Calculated properties

* intermetallic TaNbNi [Fddd, #70], (100) face, 3.8 Å film: DFT-PBEsol surface energy γ 2.83 J/m2
* intermetallic CoCu3 [C2/m, #12], (010) face, 6.1 Å film: MEAM (force field) surface energy γ 1.52 J/m2
* Y3RhPd2In2Sn [Amm2], (010) surface, 13.2 Å film: DFT-PBEsol surface energy γ 1.48 J/m2
* CsCrSe2 [R-3m], (11-20) surface, 9.6 Å film: DFT (LDA) (remark: doubtful: it includes the strain energy of another functional's geometry) surface energy γ 0.52 J/m2
* In3GaNAs3 [Cm, #8], (010) face, 10.1 Å film: DFT-r2SCAN surface energy γ 0.45 J/m2
* intermetallic V2WMo2 [R-3m, #166], (0001) face, 4.4 Å film: MS-B86bl (remark: doubtful: it includes the strain energy of another functional's geometry) surface energy γ 3.17 J/m2
* LuAgTe2 (lutetium silver telluride) [P-421m, #113], (100) face, 13.7 Å film: WC (remark: doubtful: it includes the strain energy of another functional's geometry) surface energy γ 0.54 J/m2
* Zr6GeSb2 [P-62m, #189], (10-10) face, 13.0 Å film: DFT-PBEsol surface energy γ 1.68 J/m2